GGA-PBEsol predicts that YMnOTe2 in C2/m has an average nearest-neighbor distance at the 3-coordinate Y site of 2.235 Å. HSE06 gives YBaBS₄ in C2/m, #12 an average nearest-neighbor distance at the 3-coordinate Y site of 2.756 Å. rVV10 predicts that LaYH2I4 in C2/m has an average nearest-neighbor distance at the 3-coordinate Y site of 2.319 Å.